monoclinic Sc2GeO5 (C2/c, no. 15), uniaxial strain ε = -2% along [010] | PBEsol (remark: without LO-TO splitting) | maximum zone-center phonon frequency (no LO-TO splitting) 836 cm⁻¹
tetragonal La2Cu2Se5 (P4_2/m, no. 84) | MACE-MPA-0 (machine-learned potential) (remark: without LO-TO splitting) | maximum zone-center phonon frequency (no LO-TO splitting) 204 cm⁻¹
orthorhombic K2Zn3Cd5P2As4 (Fmm2, no. 42) | SevenNet-0 (machine-learned potential) (remark: without LO-TO splitting) | maximum zone-center phonon frequency (no LO-TO splitting) 214 cm⁻¹
rhombohedral Li6UO6 (R-3m, no. 166), +1% (0001) biaxial strain | r2SCAN (remark: without LO-TO splitting) | maximum zone-center phonon frequency (no LO-TO splitting) 713 cm⁻¹
LaYNi4Ga2 (P-6m2) | PBEsol (remark: without LO-TO splitting) | maximum zone-center phonon frequency (no LO-TO splitting) 252 cm⁻¹
monoclinic C4H10Se (P2_1, no. 4) | PET-OMAD-S+D3(BJ) (machine-learned potential) (remark: without LO-TO splitting) | maximum zone-center phonon frequency (no LO-TO splitting) 3023 cm⁻¹
tetragonal Zr5NbSi4 (P4/m, no. 83) | PET-OMAD-S (machine-learned potential) (remark: without LO-TO splitting) | maximum zone-center phonon frequency (no LO-TO splitting) 402 cm⁻¹
tetragonal Al5PtPd2 (I4/mmm, no. 139) | PET-OMat-S (machine-learned potential) (remark: without LO-TO splitting) | maximum zone-center phonon frequency (no LO-TO splitting) 346 cm⁻¹
tetragonal Cr3Al4 (I4/mmm, no. 139) | PET-OMat-S (machine-learned potential) (remark: without LO-TO splitting) | maximum zone-center phonon frequency (no LO-TO splitting) 396 cm⁻¹
tetragonal Sc2MnIr2NiAl2 (P-4m2, no. 115) | PBEsol (remark: without LO-TO splitting) | maximum zone-center phonon frequency (no LO-TO splitting) 326 cm⁻¹
tetragonal MgInAlTe4 (I-4, no. 82) | PET-OMAD-S (machine-learned potential) (remark: without LO-TO splitting) | maximum zone-center phonon frequency (no LO-TO splitting) 319 cm⁻¹
monoclinic Pt3NiGe4 (Pm, no. 6) | PBEsol (remark: without LO-TO splitting) | maximum zone-center phonon frequency (no LO-TO splitting) 271 cm⁻¹
monoclinic RbAuH2S2 (Pm, no. 6) | SevenNet-l3i5+D3(BJ) (machine-learned potential) (remark: doubtful: it relaxed to a cell whose proportions differ from the given one's by over 8%; without LO-TO splitting) | maximum zone-center phonon frequency (no LO-TO splitting) 2700 cm⁻¹
tetragonal BaAuSeF (P4/nmm, no. 129) | r2SCAN (remark: without LO-TO splitting) | maximum zone-center phonon frequency (no LO-TO splitting) 259 cm⁻¹
CsCl-type CuZr, uniaxial strain ε = +1.5% along [111] | MACE-MPA-0 (machine-learned potential) (remark: without LO-TO splitting) | maximum zone-center phonon frequency (no LO-TO splitting) 134 cm⁻¹
tetragonal Cr8Pt (I4/mmm, no. 139) | SevenNet-l3i5 (machine-learned potential) (remark: without LO-TO splitting) | maximum zone-center phonon frequency (no LO-TO splitting) 342 cm⁻¹